DFT results

H₂S on α-cristobalite SiO₂(101) with 4.9 single silanols per nm², undissociated, 0.61 molecules/nm²
functional: r2SCAN+rVV10
deformation energy of the surface: 0.08 eV
deformation energy of the adsorbate: 0.00 eV
interaction energy of the deformed adsorbate and surface: -0.49 eV
nonlocal dispersion term of the adsorption energy: -0.11 eV
zero-point energy change on adsorption: 0.06 eV
highest harmonic wavenumber of the adsorbate: 2672 cm-1

adsorbed SiI₄ on the hydroxylated (1̄11) surface of monoclinic HfO₂, with 2.3 terminal and 2.3 bridging OH groups per nm², undissociated, 0.76 molecules/nm²
functional: r2SCAN+rVV10
remark: partly dissociated, with a bond stretched by over 18%; at best metastable, as a reacted form is lower in r2SCAN+rVV10
deformation energy of the surface: 1.52 eV
deformation energy of the adsorbate: 2.21 eV
interaction energy of the deformed adsorbate and surface: -5.08 eV
nonlocal dispersion term of the adsorption energy: -0.66 eV
zero-point energy change on adsorption: 0.02 eV
highest harmonic wavenumber of the adsorbate: 726 cm-1

SO₂/Si(100)-p(2×2), clean surface with buckled dimers, undissociated, 0.85 molecules/nm²
functional: r2SCAN+rVV10
deformation energy of the surface: 0.37 eV
deformation energy of the adsorbate: 2.22 eV
interaction energy of the deformed adsorbate and surface: -5.44 eV
nonlocal dispersion term of the adsorption energy: -0.18 eV
zero-point energy change on adsorption: 0.03 eV
highest harmonic wavenumber of the adsorbate: 768 cm-1

SiMe3(NH2) adsorbed on hydroxylated α-Al2O3(0001), with 15.3 bridging OH per nm², undissociated, 0.73 molecules/nm²
functional: r2SCAN+rVV10
deformation energy of the surface: 0.06 eV
deformation energy of the adsorbate: 0.05 eV
interaction energy of the deformed adsorbate and surface: -0.81 eV
nonlocal dispersion term of the adsorption energy: -0.31 eV